Simulation summary

1. Sr₂CaO₃ (P3̄m1), under biaxial strain of -0.5% in the (0001) plane: GW (G₀W₀@HSE06) theoretical min. direct gap 5.951 eV
2. CsRbBi₂S₄ (C2), [100]–[010] shear strain: +1.2%: PBEsol frequency of the lowest Γ-point optical mode (negative values denote imaginary frequencies) 33.66 cm⁻¹